DFT results

We ran PBEsol on Li4In2SbAs in P4/mmm (1 + 1 superlattice) (remark: doubtful) and found that its near-Fermi-level density of states (DOS, window half-width ≈ 0.4 eV) is 0.281 states/eV per atom.
We ran LDA on WVSeSTe₂ in P3m1 (superlattice with a 2 + 2 repeat) and found that its near-Fermi-level density of states (DOS, window half-width ≈ 0.4 eV) is 0.424 states/eV per atom, its spin polarisation in the vicinity of the Fermi level is -16.05 % and its largest local spin magnetic moment μ_spin is 0.596 Bohr magnetons.
We ran PW91 on Zr₂Sn₂S₄SeTe₃ in Pm (superlattice with a 2 + 2 repeat) and found that its near-Fermi-level density of states (DOS, window half-width ≈ 0.4 eV) is 0.264 states/eV per atom.
When TaWMo₄ in Cmmm (superlattice with a 1 + 1 repeat) is calculated with LAK, the near-Fermi-level density of states (DOS, window half-width ≈ 0.4 eV) is 0.471 states/eV per atom.
We ran PBE on CrMo in Cmmm (superlattice with a 1 + 1 repeat) and found that its near-Fermi-level density of states (DOS, window half-width ≈ 0.4 eV) is 0.809 states/eV per atom, its isotropically averaged Drude plasma energy is 7.531 eV and its direction-averaged resistivity scaling figure of merit (ρ0λ) is 5.798 10⁻¹⁶ Ω m².
When fcc metallic lithium is calculated with LDA (VWN), the near-Fermi-level density of states (DOS, window half-width ≈ 0.4 eV) is 0.489 states/eV per atom.
When tin antimonide (SnSb) in P6/mmm (superlattice with a 2 + 2 repeat) is calculated with PW91, the near-Fermi-level density of states (DOS, window half-width ≈ 0.4 eV) is 0.557 states/eV per atom.
When Au3CuSn2Sb2 in P2/m (1 + 1 superlattice) is calculated with r²SCAN+rVV10, the near-Fermi-level density of states (DOS, window half-width ≈ 0.4 eV) is 0.380 states/eV per atom.
When In3AsSb2 in P3m1 is calculated with r²SCAN, the near-Fermi-level density of states (DOS, window half-width ≈ 0.4 eV) is 0.033 states/eV per atom.
We ran rev-vdW-DF2 on MoReS₂Se₂ in Cm and found that its near-Fermi-level density of states (DOS, window half-width ≈ 0.4 eV) is 0.410 states/eV per atom.
When Zr₂MoWN₄ in P6̄m2 (superlattice with a 2 + 2 repeat) is calculated with PBE, the near-Fermi-level density of states (DOS, window half-width ≈ 0.4 eV) is 0.428 states/eV per atom.
We ran PBEsol on MnCoPt₂Pd₂Ni₂ in Pmmm (superlattice with a 1 + 1 repeat) and found that its near-Fermi-level density of states (DOS, window half-width ≈ 0.4 eV) is 1.159 states/eV per atom, its spin polarisation in the vicinity of the Fermi level is -37.36 % and its largest local spin magnetic moment μ_spin is 3.580 Bohr magnetons.